Computed values

Ni2Ga (P63/mmc) was studied in r2SCAN, where its elongation of the Wulff shape equals 1, its flatness of the crystal's equilibrium form equals 1.083, its fractional area of the dominant set of symmetry-equivalent faces on the Wulff polyhedron equals 40 %, its Wulff-averaged surface energy equals 1.85 J m⁻², its formation energy at a particle size of 5 nm equals -0.136 eV atom⁻¹ and its Wadell sphericity of the Wulff polyhedron equals 0.97.
Within r2SCAN, Ti3GeO8 (C222) is found to have an elongation of the Wulff shape of 1.27, a flatness of the crystal's equilibrium form of 1.01, a fractional area of the dominant set of symmetry-equivalent faces on the Wulff polyhedron of 46 %, a Wulff-averaged surface energy of 0.881 J m⁻², a formation energy at a particle size of 5 nm of -2.838 eV atom⁻¹ and a Wadell sphericity of the Wulff polyhedron of 0.91.
U3Co2Ge7 (Cmmm) was studied in r2SCAN, where its elongation of the Wulff shape equals 1.06, its flatness of the crystal's equilibrium form equals 1.085, its Wulff-averaged surface energy equals 1.15 J m⁻² and its formation energy at a particle size of 5 nm equals -0.225 eV atom⁻¹.
Within r2SCAN+rVV10, Ba5YO6 (C2/m) is found to have an elongation of the Wulff shape of 1.03, a flatness of the crystal's equilibrium form of 1.09, a fractional area of the dominant set of symmetry-equivalent faces on the Wulff polyhedron of 58 %, a Wulff-averaged surface energy of 0.56 J m⁻², a formation energy at a particle size of 5 nm of -2.839 eV atom⁻¹ and a Wadell sphericity of the Wulff polyhedron of 0.86.
Within r2SCAN+rVV10, cubic Ba$_{12}$In$_{3}$O$_{4}$ (barium indium oxide) (Im$\bar{3}$) is found to have an elongation of the Wulff shape of 1, a flatness of the crystal's equilibrium form of 1, a Wulff-averaged surface energy of 0.533 J m⁻², a formation energy at a particle size of 5 nm of -1.269 eV atom⁻¹ and a Wadell sphericity of the Wulff polyhedron of 0.96.
cubic La$_{3}$GaBr$_{3}$ (lanthanum gallium bromide) (Pm$\bar{3}$m) was studied in r2SCAN+rVV10, where its elongation of the Wulff shape equals 1, its flatness of the crystal's equilibrium form equals 1, its Wulff-averaged surface energy equals 0.581 J m⁻² and its formation energy at a particle size of 5 nm equals -1.438 eV atom⁻¹.
Within r2SCAN+rVV10, TlBi3O4Cl2 (Amm2) is found to have an elongation of the Wulff shape of 1.01 and a fractional area of the dominant set of symmetry-equivalent faces on the Wulff polyhedron of 26 %.
Within r2SCAN, Ti8CO4 (P-4m2) is found to have an elongation of the Wulff shape of 1.04, a flatness of the crystal's equilibrium form of 1, a fractional area of the dominant set of symmetry-equivalent faces on the Wulff polyhedron of 61 %, a Wulff-averaged surface energy of 1.568 J m⁻², a formation energy at a particle size of 5 nm of -1.718 eV atom⁻¹ and a Wadell sphericity of the Wulff polyhedron of 0.84.
Within r2SCAN+rVV10, monoclinic BaZnIn intermetallic (C2/m) is found to have an elongation of the Wulff shape of 1.31, a flatness of the crystal's equilibrium form of 1.05, a fractional area of the dominant set of symmetry-equivalent faces on the Wulff polyhedron of 29 %, a Wulff-averaged surface energy of 0.61 J m⁻², a formation energy at a particle size of 5 nm of -0.272 eV atom⁻¹ and a Wadell sphericity of the Wulff polyhedron of 0.90.
Within r2SCAN+rVV10, monoclinic Sn$_{5}$Se$_{7}$ (tin selenide) (C2/m) is found to have an elongation of the Wulff shape of 1.53, a flatness of the crystal's equilibrium form of 1.12, a fractional area of the dominant set of symmetry-equivalent faces on the Wulff polyhedron of 30 %, a Wulff-averaged surface energy of 0.327 J m⁻², a formation energy at a particle size of 5 nm of -0.360 eV atom⁻¹ and a Wadell sphericity of the Wulff polyhedron of 0.90.
Within r2SCAN, rhombohedral ScTiNi$_{2}$Sn$_{2}$ intermetallic (R3m) is found to have an elongation of the Wulff shape of 1, a flatness of the crystal's equilibrium form of 1.07, a fractional area of the dominant set of symmetry-equivalent faces on the Wulff polyhedron of 23 %, a Wulff-averaged surface energy of 1.63 J m⁻², a formation energy at a particle size of 5 nm of -0.377 eV atom⁻¹ and a Wadell sphericity of the Wulff polyhedron of 0.96.
Within r2SCAN+rVV10, orthorhombic Hf$_{2}$ZrIrN (hafnium zirconium iridium nitride) (Cmcm) is found to have an elongation of the Wulff shape of 1.05, a flatness of the crystal's equilibrium form of 1.04, a fractional area of the dominant set of symmetry-equivalent faces on the Wulff polyhedron of 27 %, a Wulff-averaged surface energy of 2.43 J m⁻², a formation energy at a particle size of 5 nm of -1.011 eV atom⁻¹ and a Wadell sphericity of the Wulff polyhedron of 0.96.